Relaxed structures from a DFT study of interstitial O near the interface of amorphous SiO2 on amorphous InGaZnO4 (model 2)

They can include metastable forms and reference structures, such as a clean host or a free molecule. Learned potentials proposed many of the starting structures, and made any amorphous part.

A periodic cell (Ga20In20O151Si35Zn20), relaxed in r2SCAN:
246
Lattice="11 0 0 0 11 0 0 0 26.7144" pbc="T T T"
O 6.964 1.437 0.148
In 8.387 5.785 0.113
In 10.966 9.013 0.079
Zn 8.994 1.135 0.245
O 3.469 9.018 0.176
O 7.212 3.947 0.546
Zn 10.692 3.488 0.623
O 6.682 6.91 0.741
O 6.744 9.48 0.934
Zn 5.869 0.186 1.01
O 9.71 10.52 1.003
Ga 2.507 10.5 1.117
Zn 2.613 7.526 1.247
O 9.687 7.773 1.282
Zn 2.315 2.533 1.734
O 3.933 6.226 1.699
O 4.194 0.033 1.801
O 9.503 2.386 1.797
O 1.393 9.157 1.825
O 0.986 4.053 2.017
O 9.055 5.308 2.107
O 1.592 0.831 2.165
In 8.454 9.216 2.272
Zn 10.677 6.55 2.366
Zn 10.532 0.71 2.46
In 7.865 3.426 2.594
In 5.698 6.652 2.595
O 1.463 6.817 2.947
O 3.506 3.311 2.96
In 2.822 5.23 3.203
O 6.574 1.983 3.358
O 7.447 7.63 3.463
Ga 4.537 10.252 3.472
O 8.914 10.803 3.55
O 6.728 5.058 3.651
Ga 1.6 8.577 3.651
O 3.504 8.748 3.713
In 0.037 3.603 3.806
O 6.339 10.182 3.767
Ga 8.467 5.971 3.851
Zn 4.791 2.389 4.022
Zn 1.893 0.824 4.277
O 0.138 1.631 4.257
Ga 7.337 0.66 4.439
O 9.121 4.062 4.413
O 4.419 6.255 4.422
O 10.045 6.73 4.43
O 3.835 0.621 4.496
O 0.891 10.007 4.628
O 1.522 4.634 5.082
Zn 6.864 8.675 5.123
Zn 10.062 0.088 5.162
Ga 5.708 5.139 5.342
Ga 3.698 7.713 5.459
O 1.77 7.772 5.55
O 4.541 3.642 5.591
O 8.61 1.344 5.652
O 5.008 9.012 5.968
Ga 2.744 3.613 6.142
In 0.226 6.332 6.129
O 6.633 6.729 6.134
O 8.29 9.565 6.106
O 6.158 0.963 6.238
O 2.341 1.796 6.29
In 9.018 3.245 6.422
O 7.018 4.222 6.42
In 4.282 0.077 6.516
Ga 1.068 9.481 6.473
O 10.965 10.973 6.944
O 3.962 6.669 7.032
O 9.533 5.309 7.126
Zn 7.845 0.385 7.294
Zn 6.138 2.68 7.28
Ga 7.716 5.791 7.337
O 2.671 9.884 7.266
Ga 0.873 1.484 7.429
O 10.874 3.022 7.424
O 10.852 8.319 7.449
Zn 5.548 7.75 7.495
Ga 9.031 8.834 7.585
O 2.79 4.113 7.902
O 8.036 2.269 8.136
O 1.055 6.098 8.186
Ga 2.959 5.951 8.367
O 8.186 7.4 8.369
O 4.403 0.628 8.587
Zn 10.996 4.506 8.678
O 8.364 10.128 8.789
Zn 3.326 2.507 8.877
O 5.391 3.067 9.011
O 1.65 1.441 9.103
O 7.186 5.236 9.085
O 5.407 8.748 9.054
Ga 0.654 7.82 9.232
In 3.525 9.72 9.175
O 2.567 7.748 9.545
Ga 8.6 2.708 9.811
O 4.16 5.757 9.812
Ga 8.708 6.176 9.827
Ga 5.643 4.646 9.934
O 0.509 9.583 10.037
Zn 9.838 10.576 10.007
O 9.954 1.511 10.191
O 9.495 4.389 10.155
O 10.322 7.077 10.243
In 7.027 8.948 10.302
In 5.263 1.341 10.431
Ga 0.686 2.005 10.541
O 1.043 3.825 10.845
O 3.683 2.649 10.859
O 7.35 2.172 11.093
Ga 3.698 7.095 11.124
O 3.497 10.612 11.057
O 7.882 7.129 11.192
O 6.107 10.634 11.312
O 8.742 9.743 11.516
Ga 2.74 3.929 11.673
In 1.571 10.137 11.747
O 5.896 4.755 11.769
Zn 10.587 4.688 11.925
O 5.308 7.876 11.855
O 0.924 1.124 12.123
O 2.985 5.706 12.237
In 9.663 7.959 12.258
O 2.715 8.287 12.272
In 7.671 0.418 12.413
Zn 6.929 3.402 12.668
In 4.411 9.66 12.747
In 6.693 6.433 12.786
O 10.787 6.316 12.86
Zn 1.468 7.08 13.181
O 0.32 9.078 13.314
O 6.235 1.823 13.472
O 2.602 3.453 13.45
O 8.095 4.751 13.52
O 10.351 3.465 13.617
O 8.171 7.611 13.845
O 2.462 10.506 13.802
O 9.004 0.725 13.853
In 0.979 2.121 13.925
O 5.611 10.469 14.195
In 3.483 5.13 14.259
O 5.29 6.281 14.426
Si 1.158 9.878 14.494
Si 9.178 4.103 14.573
Si 5.651 0.989 14.743
O 0.195 0.102 15.002
O 2.184 6.544 15.089
Si 9.551 0.005 15.157
O 4.204 1.581 15.183
O 8.28 3.049 15.425
Si 8.191 8.133 15.379
O 9.006 9.513 15.365
Si 5.32 7.284 15.737
O 4.037 8.272 15.675
O 1.706 2.482 15.767
O 9.863 5.008 15.752
O 6.626 8.191 15.828
O 1.45 8.95 15.776
O 6.622 1.14 16.047
Si 3.246 2.461 16.116
O 3.935 4.043 16.131
Si 2.525 7.795 16.084
O 9.224 0.836 16.496
Si 7.994 1.877 16.497
O 8.888 7.232 16.505
O 5.134 6.262 16.982
Si 9.414 5.83 17.078
Si 4.673 4.786 17.436
O 3.357 2.035 17.66
O 2.517 7.524 17.664
O 5.923 3.922 17.896
O 8.252 5.08 17.923
O 7.971 2.443 18.007
O 10.596 6.124 18.145
O 0.951 0.86 18.292
Si 7.41 3.851 18.538
O 3.631 4.879 18.642
O 10.331 9.756 18.627
Si 2.205 1.814 18.76
O 8.948 9.501 19.077
Si 2.53 7.91 19.236
O 1.526 3.189 19.259
Si 10.976 0.112 19.351
O 2.93 9.449 19.501
Si 10.851 6.47 19.714
O 1.094 7.49 19.831
O 3.044 1.074 19.936
O 3.627 7.057 20.045
O 9.822 0.995 20.068
O 7.387 3.878 20.153
Si 3.8 5.466 20.154
O 9.62 7.265 20.423
O 0.145 5.07 20.496
Si 2.569 10.65 20.533
Si 9.027 8.755 20.58
O 0.962 10.694 20.584
Si 1.315 3.955 20.666
O 5.27 5.243 20.702
O 2.685 4.736 21.059
O 7.517 8.788 21.164
Si 6.483 4.448 21.38
Si 9.365 0.44 21.537
O 9.794 9.831 21.558
O 7.745 0.396 21.707
O 1.037 2.799 21.76
O 3.147 10.517 22.009
O 5.843 3.238 22.246
O 7.286 5.484 22.29
Si 7.175 9.956 22.267
O 5.592 9.879 22.437
O 10.052 1.346 22.686
Si 0.401 2.155 23.095
Si 4.329 10.632 23.084
O 4.819 1.125 23.442
O 9.578 5.051 23.389
O 8.74 7.449 23.38
Si 8.213 5.916 23.541
Si 5.279 2.655 23.627
O 7.893 9.825 23.722
O 1.308 1.157 24.017
O 0.265 3.366 24.14
O 3.934 3.407 24.192
O 0.948 5.88 24.289
Si 8.849 8.698 24.406
O 3.792 9.921 24.42
Si 10.721 4.83 24.479
O 6.442 2.845 24.755
O 3.171 7.327 24.826
O 10.309 9.146 24.846
O 7.531 5.67 24.955
Si 2.023 6.33 25.413
Si 3.941 8.647 25.397
O 5.534 8.343 25.463
Si 1.164 1.241 25.646
Si 3.441 3.507 25.729
O 8.116 8.245 25.803
O 2.742 4.941 25.971
O 10.19 4.854 26.034
O 10.754 1.805 26.209
O 2.342 2.345 26.219
O 1.504 10.791 26.272
Si 6.35 2.901 26.38
O 1.25 7.112 26.599
Si 6.693 8.264 26.559
O 4.736 3.135 26.676

A periodic cell (Ga20In20O151Si35Zn20), relaxed in r2SCAN:
246
Lattice="11 0 0 0 11 0 0 0 26.7144" pbc="T T T"
In 8.399 5.827 0.13
In 10.958 9.014 0.07
Zn 8.994 1.15 0.25
O 6.967 1.472 0.161
O 3.457 9.015 0.219
Zn 10.689 3.504 0.625
O 7.205 3.986 0.568
O 6.686 6.956 0.735
O 6.739 9.52 0.936
Zn 5.866 0.228 1.029
O 9.706 10.523 0.993
Ga 2.492 10.505 1.129
Zn 2.601 7.525 1.268
O 9.663 7.764 1.259
Zn 2.314 2.537 1.735
O 3.932 6.225 1.703
O 4.184 0.051 1.804
O 9.505 2.396 1.805
O 1.365 9.168 1.836
O 0.989 4.06 2.019
O 9.062 5.316 2.119
O 1.583 0.84 2.172
In 8.445 9.223 2.262
Zn 10.674 6.564 2.364
Zn 10.529 0.711 2.46
In 7.864 3.436 2.598
In 5.7 6.656 2.585
O 3.502 3.31 2.967
O 1.459 6.823 2.951
In 2.819 5.231 3.206
O 6.571 1.984 3.352
O 7.445 7.637 3.46
Ga 4.532 10.257 3.467
O 8.912 10.804 3.544
O 6.728 5.066 3.651
Ga 1.591 8.584 3.657
O 3.496 8.754 3.711
In 0.031 3.604 3.8
O 6.333 10.186 3.767
Ga 8.467 5.98 3.856
Zn 4.789 2.388 4.024
Zn 1.889 0.832 4.284
O 0.132 1.636 4.264
Ga 7.334 0.663 4.436
O 9.12 4.07 4.419
O 4.418 6.259 4.42
O 10.043 6.745 4.433
O 3.832 0.622 4.499
O 0.886 10.014 4.637
O 1.518 4.636 5.082
Zn 6.862 8.68 5.119
Zn 10.06 0.088 5.162
Ga 5.706 5.143 5.339
Ga 3.694 7.714 5.456
O 1.768 7.775 5.55
O 8.608 1.345 5.648
O 4.54 3.645 5.591
O 5.006 9.01 5.966
Ga 2.742 3.614 6.14
In 0.225 6.332 6.127
O 6.635 6.731 6.131
O 8.288 9.566 6.106
O 6.157 0.963 6.234
O 2.338 1.797 6.289
In 9.018 3.245 6.422
O 7.017 4.223 6.416
In 4.282 0.073 6.514
Ga 1.065 9.483 6.478
O 10.959 10.973 6.95
O 3.961 6.667 7.029
O 9.534 5.309 7.127
Zn 7.844 0.384 7.291
Zn 6.137 2.681 7.271
Ga 7.716 5.791 7.333
O 2.67 9.882 7.268
Ga 0.871 1.482 7.429
O 10.872 3.021 7.427
O 10.85 8.316 7.45
Zn 5.548 7.747 7.49
Ga 9.029 8.833 7.584
O 2.788 4.11 7.902
O 8.035 2.266 8.133
O 1.056 6.096 8.183
Ga 2.96 5.949 8.365
O 8.185 7.399 8.37
O 4.407 0.619 8.584
Zn 0.002 4.503 8.679
O 8.362 10.126 8.789
Zn 3.328 2.503 8.874
O 5.39 3.061 9.004
O 1.654 1.435 9.1
O 7.187 5.232 9.08
O 5.407 8.737 9.053
Ga 0.655 7.814 9.228
In 3.529 9.712 9.172
O 2.568 7.742 9.547
Ga 8.602 2.698 9.808
O 4.16 5.75 9.81
Ga 8.712 6.167 9.822
Ga 5.644 4.64 9.925
O 0.506 9.573 10.035
Zn 9.836 10.57 10.007
O 9.957 1.504 10.185
O 9.496 4.38 10.153
O 10.326 7.064 10.24
In 7.03 8.937 10.297
In 5.268 1.333 10.423
Ga 0.689 1.998 10.537
O 1.05 3.818 10.84
O 3.687 2.639 10.856
O 7.351 2.155 11.087
Ga 3.703 7.086 11.124
O 3.498 10.601 11.055
O 7.888 7.118 11.189
O 6.105 10.622 11.304
O 8.741 9.731 11.516
Ga 2.746 3.921 11.669
In 1.573 10.127 11.741
O 5.899 4.745 11.758
Zn 10.591 4.675 11.92
O 5.313 7.865 11.854
O 0.924 1.113 12.117
O 2.992 5.696 12.239
In 9.672 7.946 12.251
O 2.718 8.277 12.275
In 7.661 0.4 12.416
Zn 6.926 3.387 12.654
In 4.412 9.648 12.746
In 6.702 6.417 12.778
O 10.798 6.303 12.855
Zn 1.479 7.063 13.182
O 0.321 9.071 13.306
O 2.611 3.44 13.446
O 6.231 1.817 13.471
O 8.096 4.721 13.513
O 10.354 3.435 13.599
O 8.193 7.577 13.846
O 2.46 10.505 13.796
O 8.985 0.692 13.866
In 0.992 2.105 13.92
O 5.624 10.46 14.183
In 3.493 5.112 14.261
O 5.305 6.258 14.416
Si 1.158 9.87 14.486
Si 9.184 4.073 14.558
Si 5.652 0.978 14.74
O 0.192 0.09 15.001
O 2.201 6.531 15.097
O 4.201 1.557 15.184
Si 9.55 10.976 15.162
O 8.307 3.022 15.434
Si 8.207 8.099 15.378
O 9.036 9.473 15.377
O 4.054 8.273 15.623
O 9.875 4.997 15.715
Si 5.33 7.277 15.715
O 1.71 2.475 15.764
O 6.64 8.176 15.813
O 1.458 8.938 15.762
O 6.621 1.131 16.045
Si 3.249 2.443 16.119
O 3.955 4.018 16.13
Si 2.551 7.799 16.068
O 9.214 0.791 16.51
Si 7.997 1.852 16.502
O 8.882 7.199 16.524
O 5.122 6.264 16.962
Si 9.456 5.798 17.06
Si 4.691 4.782 17.427
O 3.348 2.007 17.661
O 2.582 7.57 17.653
O 5.964 3.954 17.887
O 7.963 2.412 18.013
O 8.34 5.032 17.951
O 10.687 6.102 18.067
O 0.966 0.79 18.323
Si 7.44 3.834 18.549
O 3.643 4.862 18.628
Si 2.204 1.783 18.769
O 10.282 9.68 18.974
Si 2.6 7.913 19.233
O 1.513 3.158 19.254
Si 0.01 0.075 19.42
O 2.94 9.455 19.549
Si 10.907 6.457 19.641
O 1.183 7.425 19.813
O 7.812 9.246 19.847
O 3.063 1.078 19.952
O 3.712 7.055 20.015
O 9.864 1.038 20.077
Si 3.811 5.457 20.138
O 7.397 3.853 20.163
O 9.694 7.365 20.239
Si 9.409 8.956 20.171
O 0.116 5.06 20.453
Si 1.297 3.955 20.645
Si 2.6 10.663 20.581
O 5.262 5.186 20.708
O 0.994 10.727 20.681
O 2.656 4.762 21.024
O 7.271 8.807 21.154
Si 6.483 4.411 21.389
Si 9.343 0.489 21.524
O 9.703 9.86 21.517
O 7.719 0.472 21.68
O 1.024 2.824 21.767
O 3.208 10.533 22.039
O 5.841 3.199 22.255
O 7.268 5.445 22.315
Si 7.183 10.05 22.288
O 5.633 9.953 22.642
O 10.034 1.363 22.695
Si 0.384 2.174 23.098
Si 4.316 10.677 23.183
O 8.645 7.484 23.349
O 9.582 5.118 23.397
Si 8.189 5.938 23.547
O 4.75 1.18 23.557
Si 5.269 2.697 23.664
O 7.996 9.911 23.688
O 1.298 1.18 24.019
O 0.227 3.381 24.142
O 3.944 3.496 24.214
O 0.96 5.882 24.302
Si 8.859 8.714 24.375
Si 10.713 4.855 24.488
O 3.72 9.95 24.484
O 6.446 2.894 24.775
O 10.344 9.072 24.821
O 3.168 7.336 24.858
O 7.536 5.697 24.977
Si 2.016 6.34 25.438
Si 3.92 8.663 25.433
O 5.517 8.39 25.47
Si 1.165 1.256 25.65
Si 3.439 3.538 25.751
O 8.102 8.319 25.78
O 10.187 4.875 26.044
O 2.725 4.957 26.019
O 10.756 1.82 26.219
O 2.347 2.359 26.218
O 1.497 10.805 26.278
Si 6.35 2.938 26.399
O 1.236 7.122 26.618
Si 6.691 8.311 26.552
O 4.733 3.154 26.694

A periodic cell (Ga20In20O151Si35Zn20), relaxed in r2SCAN:
246
Lattice="11 0 0 0 11 0 0 0 26.7144" pbc="T T T"
In 8.399 5.828 0.131
In 10.957 9.013 0.069
Zn 8.993 1.149 0.25
O 6.967 1.472 0.16
O 3.456 9.014 0.219
Zn 10.689 3.504 0.625
O 7.204 3.986 0.568
O 6.686 6.956 0.736
O 6.737 9.52 0.937
Zn 5.866 0.229 1.029
O 9.706 10.522 0.993
Ga 2.491 10.504 1.129
Zn 2.6 7.525 1.268
O 9.663 7.764 1.259
Zn 2.313 2.537 1.735
O 3.932 6.224 1.703
O 4.184 0.051 1.804
O 9.504 2.396 1.805
O 1.364 9.168 1.837
O 0.988 4.06 2.019
O 9.062 5.316 2.119
O 1.583 0.84 2.172
In 8.444 9.222 2.261
Zn 10.674 6.564 2.363
Zn 10.529 0.711 2.46
In 7.864 3.436 2.598
In 5.699 6.656 2.586
O 3.501 3.31 2.968
O 1.459 6.822 2.951
In 2.819 5.23 3.206
O 6.57 1.984 3.352
O 7.445 7.636 3.461
Ga 4.531 10.257 3.467
O 8.912 10.803 3.544
O 6.727 5.066 3.651
Ga 1.59 8.584 3.657
O 3.496 8.754 3.711
In 0.031 3.604 3.801
O 6.333 10.186 3.768
Ga 8.467 5.98 3.857
Zn 4.789 2.388 4.024
Zn 1.889 0.832 4.284
O 0.132 1.636 4.264
Ga 7.334 0.663 4.436
O 9.12 4.07 4.419
O 4.418 6.259 4.42
O 10.043 6.745 4.433
O 3.831 0.622 4.499
O 0.886 10.014 4.637
O 1.518 4.636 5.083
Zn 6.862 8.68 5.12
Zn 10.059 0.088 5.162
Ga 5.706 5.143 5.339
Ga 3.694 7.714 5.457
O 8.607 1.345 5.648
O 4.54 3.645 5.591
O 1.768 7.775 5.55
O 5.006 9.01 5.967
Ga 2.742 3.614 6.14
In 0.225 6.332 6.127
O 6.635 6.731 6.131
O 8.287 9.566 6.106
O 6.156 0.963 6.234
O 2.338 1.797 6.289
In 9.018 3.245 6.422
O 7.017 4.223 6.417
In 4.282 0.074 6.514
Ga 1.064 9.483 6.478
O 10.958 10.973 6.95
O 3.961 6.667 7.029
O 9.534 5.309 7.128
Zn 7.844 0.384 7.291
Zn 6.137 2.681 7.271
Ga 7.716 5.791 7.333
O 2.67 9.882 7.268
Ga 0.871 1.482 7.429
O 10.872 3.02 7.427
O 10.849 8.316 7.45
Zn 5.548 7.747 7.49
Ga 9.029 8.833 7.584
O 2.788 4.11 7.902
O 8.035 2.266 8.133
O 1.056 6.096 8.183
Ga 2.96 5.949 8.365
O 8.185 7.399 8.37
O 4.407 0.619 8.584
Zn 0.001 4.503 8.679
O 8.362 10.126 8.789
Zn 3.328 2.503 8.874
O 5.39 3.061 9.004
O 1.654 1.435 9.1
O 7.188 5.232 9.08
O 5.407 8.736 9.054
Ga 0.655 7.814 9.229
In 3.529 9.712 9.172
O 2.568 7.742 9.547
Ga 8.602 2.698 9.808
O 4.16 5.75 9.81
Ga 8.712 6.167 9.822
Ga 5.644 4.639 9.925
O 0.506 9.573 10.036
Zn 9.836 10.57 10.008
O 9.958 1.504 10.185
O 9.497 4.38 10.154
O 10.326 7.064 10.24
In 7.031 8.937 10.297
In 5.269 1.333 10.423
Ga 0.689 1.998 10.537
O 1.05 3.818 10.84
O 3.688 2.639 10.856
O 7.351 2.155 11.088
Ga 3.703 7.086 11.125
O 3.499 10.601 11.055
O 7.889 7.118 11.189
O 6.105 10.622 11.304
O 8.742 9.731 11.516
Ga 2.747 3.921 11.669
In 1.574 10.127 11.741
O 5.899 4.745 11.759
Zn 10.592 4.675 11.921
O 5.314 7.865 11.854
O 0.925 1.113 12.117
O 2.993 5.696 12.24
In 9.673 7.947 12.251
O 2.719 8.277 12.275
In 7.662 0.4 12.416
Zn 6.926 3.386 12.655
In 4.413 9.648 12.745
In 6.703 6.417 12.778
O 10.799 6.304 12.855
Zn 1.48 7.063 13.182
O 0.322 9.07 13.307
O 2.612 3.44 13.447
O 6.232 1.817 13.471
O 8.096 4.721 13.513
O 10.355 3.436 13.599
O 8.194 7.576 13.846
O 2.461 10.505 13.796
O 8.986 0.694 13.866
In 0.993 2.105 13.92
O 5.625 10.459 14.184
In 3.494 5.112 14.261
O 5.306 6.258 14.416
Si 1.159 9.87 14.486
Si 9.184 4.073 14.558
Si 5.653 0.977 14.741
O 0.193 0.09 15.001
O 2.203 6.531 15.097
O 4.202 1.555 15.185
Si 9.551 10.977 15.162
O 8.307 3.021 15.433
Si 8.209 8.099 15.378
O 9.035 9.475 15.375
O 4.056 8.272 15.625
O 9.874 4.997 15.716
Si 5.332 7.275 15.716
O 1.711 2.474 15.765
O 6.642 8.174 15.815
O 1.46 8.939 15.763
O 6.622 1.13 16.045
Si 3.25 2.442 16.119
O 3.956 4.017 16.13
Si 2.552 7.799 16.069
O 9.216 0.793 16.509
Si 7.998 1.852 16.502
O 8.889 7.202 16.523
O 5.124 6.261 16.963
Si 9.455 5.798 17.06
Si 4.69 4.78 17.428
O 3.349 2.006 17.661
O 2.582 7.569 17.653
O 5.961 3.95 17.89
O 8.333 5.036 17.947
O 7.966 2.414 18.013
O 10.685 6.097 18.071
O 0.967 0.788 18.324
Si 7.439 3.835 18.549
O 3.64 4.862 18.627
Si 2.205 1.782 18.77
O 10.285 9.678 18.976
Si 2.6 7.912 19.234
O 1.514 3.157 19.256
Si 0.011 0.073 19.421
Si 10.907 6.454 19.644
O 2.938 9.454 19.55
O 1.184 7.421 19.814
O 7.814 9.245 19.847
O 3.064 1.076 19.953
O 3.713 7.054 20.015
O 9.864 1.035 20.076
Si 3.812 5.456 20.137
O 7.399 3.854 20.164
O 9.695 7.364 20.242
Si 9.411 8.954 20.173
O 0.117 5.058 20.456
Si 1.298 3.954 20.647
Si 2.601 10.662 20.582
O 5.263 5.185 20.705
O 0.995 10.728 20.684
O 2.658 4.762 21.024
O 7.27 8.807 21.152
Si 6.484 4.411 21.389
Si 9.343 0.488 21.525
O 9.703 9.859 21.518
O 7.719 0.472 21.679
O 1.027 2.822 21.768
O 3.209 10.533 22.04
O 5.841 3.199 22.254
O 7.265 5.444 22.317
Si 7.183 10.049 22.287
O 5.633 9.949 22.641
O 10.034 1.363 22.695
Si 0.384 2.174 23.099
Si 4.318 10.675 23.184
O 8.641 7.485 23.348
O 9.581 5.12 23.397
Si 8.188 5.939 23.548
O 4.754 1.178 23.557
Si 5.269 2.696 23.663
O 7.997 9.912 23.688
O 1.298 1.18 24.02
O 0.225 3.381 24.142
O 3.944 3.493 24.213
O 0.959 5.882 24.302
Si 8.858 8.715 24.375
Si 10.712 4.855 24.488
O 3.721 9.95 24.485
O 6.447 2.895 24.774
O 10.344 9.07 24.821
O 3.167 7.336 24.858
O 7.535 5.698 24.978
Si 2.015 6.339 25.438
Si 3.919 8.663 25.433
O 5.516 8.389 25.471
Si 1.164 1.256 25.651
Si 3.439 3.537 25.75
O 8.101 8.321 25.78
O 10.186 4.874 26.044
O 2.725 4.956 26.017
O 10.756 1.82 26.219
O 2.346 2.358 26.218
O 1.496 10.804 26.278
Si 6.35 2.938 26.399
O 1.235 7.12 26.619
Si 6.69 8.312 26.552
O 4.733 3.153 26.694

A periodic cell (Ga20In20O151Si35Zn20, charge +1, net moment 1 μB), relaxed in r2SCAN:
246
Lattice="11 0 0 0 11 0 0 0 26.7144" pbc="T T T"
In 8.352 5.737 0.079
In 10.963 9.028 0.107
Zn 8.975 1.161 0.244
O 6.946 1.426 0.153
O 3.472 9.033 0.188
Zn 10.695 3.501 0.615
O 7.197 3.926 0.551
O 6.679 6.885 0.745
Zn 5.842 0.141 0.942
O 6.742 9.455 0.942
Ga 2.512 10.511 1.129
O 9.679 10.555 1.056
Zn 2.612 7.537 1.244
O 9.705 7.832 1.345
Zn 2.324 2.551 1.706
O 3.929 6.231 1.697
O 4.201 0.045 1.809
O 9.508 2.401 1.801
O 1.393 9.179 1.841
O 0.99 4.066 2.012
O 9.049 5.322 2.091
O 1.607 0.851 2.193
In 8.432 9.223 2.302
Zn 10.681 6.549 2.356
Zn 10.557 0.749 2.454
In 7.869 3.432 2.595
In 5.696 6.645 2.59
O 1.465 6.831 2.945
O 3.475 3.304 2.994
In 2.814 5.239 3.195
O 6.59 2.011 3.414
O 7.442 7.633 3.472
Ga 4.557 10.255 3.469
O 6.734 5.064 3.648
O 8.948 10.845 3.578
Ga 1.587 8.585 3.655
O 3.495 8.771 3.729
In 0.046 3.614 3.799
Ga 8.473 5.978 3.839
O 6.368 10.183 3.764
Zn 4.79 2.401 4.02
Zn 1.913 0.863 4.297
O 0.132 1.639 4.267
O 9.127 4.05 4.409
O 4.42 6.255 4.417
O 10.052 6.719 4.428
O 3.862 0.617 4.513
Ga 7.311 0.672 4.481
O 0.849 10.017 4.64
O 1.522 4.65 5.082
Zn 6.877 8.659 5.139
Zn 10.082 0.058 5.164
Ga 5.716 5.143 5.335
Ga 3.7 7.717 5.45
O 1.767 7.788 5.546
O 4.558 3.64 5.611
O 8.657 1.301 5.688
O 5.024 9.012 5.965
Ga 2.75 3.632 6.132
In 0.224 6.327 6.137
O 6.626 6.727 6.137
O 8.331 9.551 6.083
O 6.21 0.955 6.231
O 2.323 1.817 6.248
In 9.04 3.271 6.426
O 7.037 4.219 6.402
In 4.319 0.052 6.518
Ga 1.077 9.472 6.481
O 10.968 10.991 6.923
O 3.955 6.676 7.021
O 9.533 5.319 7.116
Zn 7.866 0.382 7.34
Zn 6.134 2.701 7.263
Ga 7.722 5.795 7.331
O 2.675 9.901 7.263
Ga 0.882 1.505 7.416
O 10.873 3.034 7.448
Zn 5.543 7.738 7.505
O 10.859 8.328 7.455
Ga 9.033 8.824 7.59
O 2.79 4.114 7.899
O 8.018 2.28 8.123
O 1.059 6.097 8.184
Ga 2.961 5.962 8.366
O 8.177 7.398 8.367
O 4.423 0.637 8.569
Zn 0.062 4.487 8.745
O 8.369 10.122 8.785
Zn 3.349 2.511 8.863
O 5.391 3.071 8.998
O 5.409 8.771 9.038
O 1.676 1.446 9.078
O 7.195 5.221 9.072
Ga 0.659 7.823 9.238
In 3.521 9.727 9.178
O 2.572 7.75 9.537
Ga 8.604 2.702 9.813
O 4.174 5.767 9.797
Ga 8.714 6.164 9.824
Ga 5.653 4.653 9.934
O 0.515 9.59 10.029
Zn 9.826 10.562 10.034
O 9.967 1.503 10.137
O 9.494 4.379 10.16
O 10.319 7.078 10.231
In 7.007 8.92 10.326
In 5.268 1.332 10.442
Ga 0.694 1.994 10.517
O 3.695 2.664 10.834
O 1.043 3.829 10.79
O 7.348 2.152 11.079
Ga 3.709 7.094 11.123
O 3.499 10.627 11.051
O 7.884 7.107 11.189
O 6.1 10.623 11.309
O 8.728 9.727 11.518
Ga 2.733 3.939 11.651
In 1.573 10.137 11.746
O 5.904 4.746 11.76
O 5.323 7.88 11.839
Zn 10.58 4.669 11.934
O 0.926 1.128 12.102
O 2.993 5.705 12.224
In 9.663 7.946 12.262
O 2.727 8.289 12.262
In 7.641 0.391 12.444
Zn 6.944 3.394 12.662
O 10.806 6.311 12.837
In 6.7 6.418 12.793
In 4.406 9.656 12.755
Zn 1.478 7.083 13.186
O 0.327 9.07 13.303
O 2.59 3.446 13.418
O 6.218 1.829 13.46
O 8.109 4.746 13.5
O 10.358 3.464 13.61
O 9.017 0.731 13.832
O 8.179 7.596 13.841
O 2.461 10.506 13.79
In 0.976 2.11 13.919
O 5.634 10.476 14.175
In 3.477 5.111 14.259
O 5.284 6.27 14.411
Si 1.159 9.873 14.489
Si 9.182 4.102 14.569
Si 5.648 0.994 14.741
O 0.195 0.099 14.987
Si 9.549 0.007 15.144
O 2.187 6.54 15.077
O 4.194 1.566 15.181
O 8.996 9.518 15.336
O 8.279 3.045 15.407
Si 8.195 8.129 15.374
O 9.858 5.011 15.746
Si 5.32 7.272 15.726
O 4.04 8.265 15.656
O 1.706 2.487 15.752
O 6.629 8.175 15.812
O 1.454 8.945 15.765
O 6.623 1.147 16.038
Si 3.241 2.449 16.12
O 3.933 4.029 16.125
Si 2.53 7.79 16.078
O 9.223 0.836 16.481
Si 7.996 1.881 16.49
O 8.908 7.243 16.5
O 5.13 6.249 16.967
Si 9.409 5.832 17.077
Si 4.669 4.777 17.433
O 3.343 2.023 17.662
O 2.522 7.523 17.655
O 5.914 3.908 17.894
O 8.227 5.091 17.899
O 7.98 2.451 17.996
O 10.584 6.108 18.154
O 0.938 0.859 18.301
Si 7.405 3.854 18.53
O 3.624 4.878 18.634
O 10.314 9.759 18.636
Si 2.196 1.808 18.77
O 8.935 9.502 19.1
Si 2.528 7.909 19.23
O 1.523 3.187 19.265
Si 10.966 0.11 19.362
O 2.924 9.447 19.498
Si 10.848 6.466 19.72
O 1.091 7.488 19.819
O 3.036 1.069 19.945
O 3.623 7.056 20.039
O 9.814 0.992 20.088
O 7.391 3.88 20.145
Si 3.799 5.466 20.146
O 9.622 7.263 20.435
O 0.149 5.071 20.508
Si 2.561 10.642 20.537
Si 9.026 8.752 20.599
O 0.954 10.687 20.591
Si 1.318 3.956 20.67
O 5.273 5.246 20.685
O 2.691 4.732 21.06
O 7.519 8.776 21.192
Si 6.488 4.46 21.366
Si 9.364 0.436 21.557
O 9.791 9.827 21.582
O 7.746 0.389 21.743
O 1.041 2.801 21.77
O 3.137 10.502 22.015
O 5.849 3.263 22.253
O 7.297 5.508 22.261
Si 7.17 9.947 22.288
O 5.587 9.876 22.451
O 10.054 1.348 22.703
Si 0.405 2.156 23.101
Si 4.322 10.636 23.082
O 4.804 1.136 23.422
O 9.568 5.022 23.387
O 8.785 7.435 23.407
Si 8.216 5.911 23.524
Si 5.269 2.662 23.617
O 7.871 9.799 23.753
O 1.308 1.155 24.03
O 0.285 3.368 24.156
O 3.924 3.411 24.194
O 0.929 5.898 24.298
Si 8.85 8.69 24.426
O 3.799 9.94 24.438
Si 10.717 4.828 24.474
O 6.424 2.834 24.761
O 3.156 7.344 24.842
O 7.503 5.655 24.925
O 10.291 9.186 24.889
Si 2.007 6.342 25.419
Si 3.939 8.658 25.403
O 5.53 8.337 25.476
Si 1.152 1.246 25.652
Si 3.427 3.518 25.725
O 8.125 8.203 25.822
O 2.726 4.949 25.973
O 10.177 4.855 26.03
O 10.74 1.805 26.22
O 2.327 2.356 26.234
O 1.486 10.803 26.302
Si 6.325 2.889 26.379
O 1.237 7.121 26.614
Si 6.695 8.239 26.562
O 4.715 3.137 26.684
